DFT results

Formula, Symmetry, System, Method, Remark, Result
(2×1) Si0.5Ge0.5(100) with one chlorine atom chemisorbed on each atom of the surface dimers, -, "etch step (*Ge)(*Si)GeCl2 + H(g) → (*Si)GeHCl2 + *Ge• (H• breaking the Ge-Ge back bond; once the site has reacted with 1 Cl2), at a site with one Ge that starts bonded to Cl at 2.18, Cl at 2.27, Si at 2.44 and Ge at 2.52 Å, whose 2.52 Å bond breaks, 1.22 nm² cell", HSE06-D3(BJ)//r2SCAN+rVV10, "includes the strain of a crowded layer; its k-points omit Γ, so the gap may be too wide; one random arrangement of the alloy", "computed band gap of the thin slab before the reaction step, including surface states 1.85 eV; slab valence band maximum (VBM) including surface states, relative to vacuum, before reaction -6.56 eV; slab LUMO energy vs. vacuum before the reaction step -4.71 eV"
conversion of adsorbed Ir(acac)3 into adsorbed Ir(CH3C(O)CC(CH3)O)(acac)2 plus adsorbed H on Ir(211) covered beforehand with 5.5 O per nm², -, "1.82 nm² cell, acac: acetylacetonate", harmonic transition-state theory on optB88-vdW//rev-vdW-DF2, "the same calculation in rev-vdW-DF2 missed its lab check on clean surfaces' barriers; the layer rearranges into a higher form than its reference, and a lower one may exist; the search may have missed a lower arrangement of the layer; any barrier to entering the layer is left out; may be too fast, as any rise to the separated fragments isn't counted", "log10 of the reactive sticking probability at 300 °C, assuming no blocking by the layer 0.0"
AlH(CH3)2 adsorbed on Al/Ni-terminated NiAl(110) precovered with 2.4 (Cp) per nm², -, 1.64 nm² cell, r2SCAN+rVV10//rev-vdW-DF2, "the same calculation in rev-vdW-DF2 missed its lab check on clean surfaces; the layer rearranges into a higher form than its reference, and a lower one may exist; the search may have missed a lower arrangement of the layer; the clean surface's cell may differ in width", adsorption energy penalty vs. the clean surface (positive = weaker binding) 0.04 eV
polar orthorhombic (Pca21) Hf0.5Zr0.5O2 with Y on 3.12% of the cation sites and F on 1.56% of the anion sites, -, "stress-free, one quasi-random Zr16Hf15YO63F cell", DFT-PBEsol, not checked against measurements, mean optical dielectric constant 5.27
Si (silicon), -, "Si–B complex (Si_{i}–B_{Si}), spin magnetic moments of 0 and 1 μB in charge states +1 and 0, respectively", HSE06 + one-dimensional multiphonon theory, "one charge is never the lowest (negative U); the carrier changes its orbital on the way; from an extrapolated curve; other routes probably dominate; such values missed their lab check badly, and real capture can be far faster", "direct NMP electron capture cross section, 300 K, charge state +1 8.3e-16 cm²; direct NMP electron capture cross section, 150 K, charge state +1 9.7e-18 cm²; direct NMP electron capture cross section, 450 K, charge state +1 3.1e-15 cm²; electron capture coefficient C_n at 300 K by direct multiphonon capture, initial charge state +1 1.7e-08 cm³/s; activation energy of the electron capture cross-section near 300 K, charge state +1 0.11 eV"
amorphous In-Zn-O with In:Zn = 1:3, -, "O atom (bonded to 4 Zn; 3.29 Å from the defect) at an O vacancy holding one H (charge +1; as H on metal; the missing O was bonded to 2 In and 2 Zn; nearest metals Zn at 1.9 Å, Zn at 2.2 Å, In at 2.4 Å, In at 2.4 Å and Zn at 3.1 Å)", DFT-r2SCAN, "not checked against measurements; a learned potential made the glass; without the cell's charged background, about 0.2 eV higher per unit of positive charge; with the core hole its sign may differ", "initial-state oxygen 1s core-electron binding energy minus its mean value in the film without defects 0.13 eV; O 1s BE shift (initial state only, same atom, defective minus pristine) 0.06 eV"
"InGaZnO4 (amorphous, low density, 5.24 g/cm³)", -, "Zn atom (neighbours O at 1.95, 2.03 and 2.09 Å; H at 1.53 Å; nearest metal Zn at 2.96 Å; 1.53 Å from the defect) at an O vacancy with one H 4.2 Å away (charge -1; as H on metal; the missing O was bonded to 2 In and 1 Zn; the metals nearest to the vacant site are In at 1.6 Å, In at 1.8 Å, Zn at 2.2 Å, Zn at 2.6 Å and In at 3.4 Å)", HSE06 on r2SCAN geometries, "such values missed their lab check; a learned potential made the glass; metals trap two of the electrons, and in HSE06 such forms are almost never as stable as charge +1", QCC C_Q for Zn-67 -34.5 MHz; asymmetry parameter of the nuclear quadrupole interaction 0.59
oxygen vacancy (V_O) in the vicinity of the HfO2/GaAs(110) interface, -, "0.8 Å into the amorphous HfO2 from interface 1, the upper (110) face of GaAs against HfO2, at a site bonded to 1 Ga + 2 Hf", TASK, one site in one model; one charge is only metastable; the same calculation in HSE06 missed its lab check, "trap energy E_T − E_V for the +1/0 transition, with respect to the GaAs valence band -0.44 eV"
amorphous indium gallium zinc oxide with an atomic ratio of In:Ga:Zn = 2:3:1, -, metal with the most spin at an O vacancy (charge +1), LAK on r2SCAN geometries, not checked against measurements; a learned potential made the glass; the isotropic part lacks core polarization; such forms are almost never the stable ones; some sites may ionize in a larger cell, "A_iso(⁶⁹Ga), maximum over 18 sites where that is Ga 2835 MHz; 1σ scatter of the gallium-69 isotropic hyperfine interaction over 18 sites where that metal is Ga 664 MHz"
CoSi (cobalt monosilicide), P2_13, "I diffusing interstitially, I replacing Si at rest, the Si atom kicked out, gas reference HI and H2 at 1 bar each, dilute, no compounds formed", RPBE + harmonic transition-state theory on rescaled r2SCAN geometries and vibrations, "not checked against measurements; the small cell strains the interstitial, raising its energy; the small cell strains the saddle, raising its energy; one saddle of the network is mostly a move of host atoms, with an assumed prefactor", log₁₀[Φ/(atoms m⁻¹ s⁻¹)] at 100 °C -168.9; log₁₀[Φ/(atoms m⁻¹ s⁻¹)] at 400 °C -86.7; log₁₀[Φ/(atoms m⁻¹ s⁻¹)] at 800 °C -48.5
zinc-blende boron phosphide, -, "substitutional Se on the P site (Se_{P}), dopant-favourable growth limit, (Δμ_Se, Δμ_P) = (-0.21, -0.7) eV with respect to the elements", r2SCAN with HSE06 band edges + a hydrogenic model with r2SCAN's band mass, not checked against measurements, formation energy at the VBM for charge state 0 2.29 eV
monoclinic ZrO2, P21/c, "La on Zr's site next to interstitial H, charge -2, atom: Zr with 7 O at 1.99 to 2.33 Å and 1 H at 2.10 Å, 2.1 Å from the defect", r2SCAN ΔSCF, "such values missed their lab check, which had only other elements", Zr 3d BE shift vs. pristine crystal -0.69 eV; initial-state contribution to the Zr 3d core-level shift relative to the perfect crystal -0.54 eV; core-hole screening component of the zirconium 3d XPS chemical shift vs. the defect-free crystal -0.15 eV
protonolysis reaction GaF3 + CH3C(O)OH → Ga(CH3C(O)O)F2 + HF in the gas phase, -, -, ωB97X-D3(BJ), -, reacting Ga-F bond length in reactant 1 1.73 Å; Mayer bond order in reactant 1 of the Ga–F bond involved in the reaction 1.06; Ga Hirshfeld charge (first reactant) 0.83 e; reacting H-O bond distance in reactant 2 0.97 Å; Mayer bond index for the H-O bond that reacts in the second reactant 0.95
Ru (ruthenium), P6_3/mmc, "pair of carbon and hydrogen interstitials, supercell with 96 lattice sites", RPBE on rescaled r2SCAN geometries, not checked against measurements, "binding energy (most stable structure identified, positive for attraction and negative for repulsion) 0.015 eV"
a-SiO_x with x = 1.5 (simulation cell: Si44O66), -, "reaction Si-O + NH3 → Si-NH2 + H-O of one molecule with one Si-O bond, averaged over 3 representative bonds", PBE0-D3(BJ) on r2SCAN+rVV10 geometries, the same calculation in r2SCAN+rVV10 missed its lab check on reaction energies; the glass is a bond-switching model, E(product) − E(empty glass) − E(free molecule) 1.15 eV
AlF3 (aluminum fluoride), -, "struck Al lattice atom, 176-atom α-AlF3 supercell at 0 K, 6-fold F-coordinated recoil atom, v ∥ [1 -0.81 -0.19 0.09], 38° to the nearest bond, b = 1.0 Å for the F atom 3.4 Å ahead", r2SCAN molecular dynamics, not checked against measurements; from the kinematics of one head-on collision with a free atom, threshold Xe ion energy for any lasting displacement damage 72.5 eV; E_min of electrons to transfer E_d (any surviving defect) 370 keV